MoIrCo₅Al (Amm2, No. 38), (100) in-plane biaxial strain of -1.5% | rSCAN | calculated electronic band gap 0.00 eV
V₂CoIrSi₂ (P4̄m2, No. 115) | B1WC | calculated electronic band gap 1.12 eV
Pd6Te (R-3m) | mBEEF | calculated electronic band gap 0.00 eV
LaSc3As4Se4 (Pm), +2.25% biaxial strain in the (010) plane, other dimensions held | DFT (LDA) | calculated electronic band gap 0.00 eV
Cu2C2N2SeS (Pm) | HLE16 | calculated electronic band gap 2.96 eV
InSbS3 (P3m1) | HSE06+D3(BJ) | calculated electronic band gap 1.28 eV
C8H7BrO2Ru (P-1), at 2 GPa | HSEsol | calculated electronic band gap 3.64 eV
half-Heusler ErNiSb (F-43m), -1% biaxial strain in the (110) plane | HSE12s | calculated electronic band gap 0.00 eV
ScNbRu (Pmmm, No. 47) | DFT-PBEsol | calculated electronic band gap 0.00 eV
RbMg₂Zn₂As₃ (P4̄m2, No. 115) | DFT-HSE06 | calculated electronic band gap 1.53 eV
H₄MnNBr₃ (P6₃, No. 173) | DFT-r2SCAN (remark: not the ground state) | calculated electronic band gap 2.46 eV
MgCu2In2S5 (P1) | HSEsol | calculated electronic band gap 1.04 eV